DFT results

the aqueous conversion of [Fe(C2H8N2)(OH)(H2O)3]⁺ (distorted octahedral, quintet, ligand bound by 2 amine N) to [Fe(C2H8N2)(OH)(H2O)]⁺ (tetrahedral, quintet, ligand bound by 2 amine N) (balanced by liquid water; ligand, in any protonation state: ethylenediamine) was studied in PBE0-D3(BJ)/SMD//B3LYP-D4 with no outer waters (remark: not checked against measurements), where its standard free energy change ΔG° at 25 °C equals -2.8 kJ/mol.

a vacant O site near the interface of (001)-oriented monoclinic HfO₂ on amorphous SiO₂ (5.9 Å into the monoclinic HfO2 from interface 2, total charge +1, reaction: H in the O vacancy → the vacancy + H on a nearby anion) was studied in r²SCAN (remark: one path at one site in one model; the end is hardly a minimum; the products have a lower arrangement; only H's modes are counted, with one too many at the saddle; not checked against measurements), where its zero-point energy correction to the forward activation energy, with hydrogen equals 0.073 eV, its ΔZPE of the forward barrier for D equals 0.052 eV, its zero-point vibrational energy correction to the reverse activation barrier, ordinary hydrogen (¹H) equals -0.031 eV, its ΔE_ZPE,rev (D) equals -0.022 eV, its reaction-energy shift from zero-point motion for ¹H equals 0.104 eV and its ΔE_ZPE (reaction, D) equals 0.073 eV.

Within r2SCAN+rVV10, one HCl molecule in a-SiO₂ (normal density, bond-switching model) (at one cell's bottleneck, in a ring of 7 Si and 7 O atoms, centred 2.13 Å from the nearest atom of the undisturbed glass, closest contact H to O 1.65 Å, at the transition state) (remark: the glass is a bond-switching model) is found to have a total Bader charge of the molecule of -0.01 e, a bond length r of the molecule of 1.303 Å, a maximum host-atom displacement of 0.52 Å and a glass strain energy of 0.80 eV.

Substitutional gallium neighboring substitutional indium in Ge-I (μ_tot(q = -1) = 1 μB, μ_tot(q = -2) = 0 μB) was studied in DD-r2SCAN (remark: the pair isn't bound at some charges; such values missed their lab check), where its effective mode energy in charge state -1, one-dimensional -1/-2 configuration coordinate equals 15 meV, its E(q = -2, Req of q = -1) − E(q = -2, Req of q = -2) equals 0.14 eV, its Huang–Rhys factor in charge state -2, starting from the geometry of charge state -1 equals 7.9, its effective mode energy in charge state -2, one-dimensional -1/-2 configuration coordinate equals 18 meV and its full width at half maximum of the emission band at 0 K for electron capture at charge -1 equals 0.12 eV.

Within ωB97X-D3(BJ), the reaction of Ti(N(CH₃)₂)4 with SiH₂Cl₂ in the gas phase to give TiH(N(CH₃)₂)3 and SiHCl₂N(CH₃)₂ is found to have an entropy change at 298 K and 1 bar from the separated reactants to the singlet activated complex of step 2 of 2 of -215.5 J/(mol K) and a zero-point energy contribution to the transition-state enthalpy relative to the separated reactants (singlet pathway, step 2 of 2) of 8.1 kJ/mol.

Within HSE06 (partly with r2SCAN force constants) + T-matrix, an arsenic dopant on an oxygen site in wurtzite ZnO [P6₃mc, no. 186] (charge state -1) (remark: not checked against measurements; the defect's scattering is probably a little low; a charged defect's resonance can depend on the cell's size) is found to have a lowest resonant phonon-scattering frequency, sharp or broad, from the scattering phase shifts of 2.1 THz.

The ligand transfer F* + AlCl(CH3)2 → Cl* + AlF(CH3)2, which hands Cl to a top Zr atom (originally bonded to 6 F) on (1̄11) face of β-ZrF₄ (1.80 nm^2 surface supercell) was studied in rev-vdW-DF2//r2SCAN+rVV10 (remark: r2SCAN+rVV10 missed its lab check on barriers; a barrierless path may exist; a higher saddle may lie on the way; a lower path may exist), where its Ea from the adsorbed state equals 0.62 eV, its energy of the transition state relative to the isolated reactants equals -0.43 eV, its transition-state energy relative to the adsorbed products equals 0.68 eV and its overall activation energy with desorption included, taken as the largest climb from any state to a later one equals 1.16 eV.

An O atom (bonded to 1 In and 3 Ga at 1.89 to 2.47 Å) in amorphous 2:3:1 indium-gallium-zinc oxide (pristine structure from quench run 3) was studied in r²SCAN (remark: such values missed their lab check; a learned potential made the glass), where its ¹⁷O quadrupole coupling C_Q (eQV_zz/h) equals -2.39 MHz and its quadrupolar asymmetry parameter ηQ equals 0.46.

A Cl atom (bonded to 3 W of the surface; one of 2 alike) of reacted WCl6 (split into Cl4W (on W) and 2 × Cl (on W)) on pristine W(110) (surface coverage 0.88 nm⁻²) was studied in RPBE ΔSCF on r2SCAN+rVV10 geometries (remark: not checked against measurements; other products may be lower), where its ΔBE(Cl 2p3/2) vs. Cl bonded to W in WCl₆(g) (adsorbate-free surface work function Φ added) equals -1.32 eV.

An ordered monolayer of the phosphonic acid C6H7O3P (R-PO(OH)2 → RPO3* + H2, R = phenyl) on pristine Ni(111) (surface density 3.85 molecules per nm², 2 in each cell) was studied in rev-vdW-DF2 (remark: not checked against measurements; uncertain by about 0.2 μB), where its change in spin moment of the ferromagnetic slab upon adsorption equals 0.5 μB per molecule.

perovskite SrHfO₃:Zn (1 Zn_Sr per 8 f.u.) (zero stress, Pm) was studied in r2SCAN+rVV10 (remark: not checked against measurements), where its max. O displacement from ideal site equals 0.80 Å.

Within LAK on r2SCAN geometries, substitutionally Al-doped w-CdS (P6₃mc), Al_Cd at 2.78% site fraction of the Cd sublattice, 5.5×10²⁰ cm⁻³ (regular array of uncharged dopant atoms, r2SCAN+rVV10-optimized cell of the undoped host, spin-orbit effects omitted) (remark: not checked against measurements) is found to have a number of conduction-band electrons per donor of 1.

The reaction Si-O + HBr → Si-Br + H-O of one molecule with one Si-O bond in amorphous SiO2 with one OH group to six Si (modelled as Si36O75H6) (at one 1.59 Å bond picked as typical, with the attacked Si bonded to 4 O, and the leaving O to 2 Si at an angle of 172° to the bond) was studied in r2SCAN+rVV10 (remark: the glass is a bond-switching model; rough, as the saddle's unstable mode wasn't resolved; the attacked bond doesn't fully break), where its ZPE of the transition state minus that of the free gas and the empty glass equals 0.14 eV.

A vanadium dopant on a titanium site in antiferrodistortive SrTiO₃ (μ_tot(q = 0) = 1 μB, μ_tot(q = -1) = 2 μB) was studied in r²SCAN (remark: depends on the cell's size; may include a distortion of the host itself; such values missed their lab check), where its E(q = 0, Req of q = -1) − E(q = 0, Req of q = 0) equals 0.72 eV, its Huang–Rhys factor in charge state 0, starting from the geometry of charge state -1 equals 24, its effective mode energy in charge state 0, one-dimensional 0/-1 configuration coordinate equals 20 meV, its E(q = -1, Req of q = 0) − E(q = -1, Req of q = -1) equals 0.66 eV, its Huang–Rhys factor in charge state -1, starting from the geometry of charge state 0 equals 24 and its effective mode energy in charge state -1, one-dimensional 0/-1 configuration coordinate equals 17 meV.

A Ga atom (bonded to 4 O; 3.40 Å from the defect) at interstitial H (charge +1; as a hydroxyl; nearest metals Ga at 2.4 Å, Ga at 2.5 Å, In at 2.5 Å, Ga at 2.7 Å and Ga at 3.3 Å) in amorphous In-Ga oxide (In:Ga = 1:5) was studied in LAK on r2SCAN geometries (remark: such values missed their lab check; a learned potential made the glass), where its ⁷¹Ga quadrupole coupling constant (C_Q) equals 17.8 MHz.

Within LAK on r2SCAN geometries, an O atom (bonded to 1 Ga and 2 Zn; 2.87 Å from the defect) at interstitial H (charge -1; as H on metal; nearest metals Zn at 1.7 Å, Ga at 1.8 Å, Ga at 2.7 Å, Zn at 2.8 Å and Zn at 3.0 Å) in amorphous Ga-Zn-O with Ga:Zn = 1:2 (remark: such values missed their lab check; a learned potential made the glass; usually not the lowest form at this charge; includes a lasting rearrangement of the glass) is found to have a ¹⁷O quadrupole coupling C_Q (eQV_zz/h) of 3.94 MHz.